* a-HfO2 with a surface OH coverage of 6.7 per nm², reaction O-H* + Hf(MeCp)2Me2 → O-Hf(MeCp)2Me* + CH4 (Hf(MeCp)2Me2 = dimethylbis(methylcyclopentadienyl)hafnium) at a full inhibitor layer of bis(dimethylamino)dimethylsilane (bound by SiMe2(NMe2)2 + H* → SiC4H12N* + C2H7N; 1.7 per nm²), 1.19 nm² of surface per supercell: r2SCAN+rVV10 (remark: one patch of a glass that a learned potential made) transition-state H–C distance (reacting atoms) 1.40 Å, transition-state Hf–O distance (reacting atoms) 2.32 Å, transition-state O–H distance (reacting atoms) 1.19 Å, transition-state Hf–C distance (reacting atoms) 2.55 Å